With DD-PBE0 on HSE06 geometries, we obtain for calcium replacing gallium in alpha-GaN (charge +1, spin 1, about Cs symmetry, nucleus: Ca with 4 N at 2.19 to 2.26 Å, part of the defect, 2.26 Å from the atom with the most spin) (remark: the isotropic part lacks core polarization) an isotropic hyperfine coupling constant a$_{iso}$ of ⁴³Ca of -8.07 MHz and an anisotropic ⁴³Ca hyperfine constant b (A∥ = a + 2b) of 2.93 MHz.
With HSE06, we obtain for Ca on Hf's site next to N on O's site in monoclinic HfO2 (space group P21/c) (charge +1, spin 1, on the O site with 3 Hf at a mean 2.08 Å, about C1 symmetry, nucleus: Ca with 6 O at 2.14 to 2.43 Å and 1 N at 2.37 Å, part of the defect, 2.37 Å from the atom with the most spin) (remark: the isotropic part lacks core polarization) an isotropic hyperfine coupling constant a$_{iso}$ of ⁴³Ca of 0.12 MHz and an anisotropic ⁴³Ca hyperfine constant b (A∥ = a + 2b) of -0.91 MHz.
With HSE06, we obtain for calcium replacing aluminum next to a hydrogen interstitial in sapphire (Al$_2$O$_3$) (charge +1, spin 1/2, about C1 symmetry, nucleus: Ca with 7 O at 2.08 to 2.89 Å and 1 H at 2.15 Å, part of the defect, 3.99 Å from the atom with the most spin) (remark: the isotropic part lacks core polarization) an isotropic hyperfine coupling constant a$_{iso}$ of ⁴³Ca of -13.6 MHz and an anisotropic ⁴³Ca hyperfine constant b (A∥ = a + 2b) of -3.31 MHz.